Calculated properties

rev-vdW-DF2 gives the band of the Si-H stretch of SiH bonded to two Si (one mode per cell) at the reacting site after the step H* + H* → H2(g) (with both atoms from the first of two neighbouring top atoms that aren't dimerised (SiH-H and SiH-H); each site atom also has an outer H) on H-covered Si(001)-2×1 (2.4 nm² cell) (remark: not checked against measurements; the product may have lower forms) an IR intensity per cell from the dynamic dipole normal to the surface of 14 km/mol.
PBEsol predicts that the band of the bend of OH bonded to Si (mixed with the Si-O stretch of OH bonded to Si; motion of the slab's own bonds; one mode per cell) at the reacting site after the step O-H* + (O)2HfCl2* → (O)3HfCl* + HCl (earlier: HfCl4 binds at O-H and loses Cl as HCl, then the grafted group loses Cl as HCl to another O-H) on amorphous SiO2 surface with 4.1 OH groups per nm² (lateral cell size 1.5 nm²) (remark: not checked against measurements; one small patch, and a learned potential made the glass; the product may have lower forms; less sure, as it couples to atoms that were held) has an IR intensity per cell from the dynamic dipole normal to the surface of 32 km/mol.